Computed values

With PBEsol, we obtain for monoclinic MnCr5N3 (Cm) a heat of formation of -0.50 eV/atom.
Calculations on tetragonal TaFe2Rh (P4/mmm) with r²SCAN yield a volume per atom of 13.6 Å3/atom.
With r2SCAN+U, we obtain for orthorhombic Mo2NF3 (Amm2) a theoretical density of 5.38 g/cm^3 and an E_hull (compound itself excluded from the hull) of 237 meV atom⁻¹.
With a learned potential, on a structure that the potential relaxed and DFT didn't, we obtain for orthorhombic La2TeO6 (P2_12_12_1) a volume after relaxation with a machine-learning interatomic potential instead of DFT of 14.86 Å3/atom, an energy of formation ΔE_f from a machine-learned interatomic potential at the geometry optimized with that potential rather than DFT of -2.828 eV/atom and a machine-learned force field energy above the hull of competing phases (MLFF-optimised geometry, not optimised by DFT) of -181 meV atom⁻¹.